1. reduced-density amorphous InGaZnO4 (ρ = 4.75 g cm⁻³), O atom (bonded to 2 In and 1 Ga; 3.14 Å from the defect) at interstitial H (charge -1; as a hydroxyl; nearest metals Ga at 2.6 Å, In at 2.9 Å, In at 3.0 Å, Ga at 3.8 Å and Zn at 3.8 Å): r2SCAN meta-GGA (remark: not checked against measurements; a learned potential made the glass; metals trap two of the electrons, and in HSE06 such forms are almost never as stable as charge +1; without the cell's charged background, about 0.2 eV higher per unit of positive charge; with the core hole its sign may differ) ΔEB(O 1s, initial state) with respect to the pristine-film O average -0.20 eV, O 1s BE shift (initial state only, same atom, defective minus pristine) -0.36 eV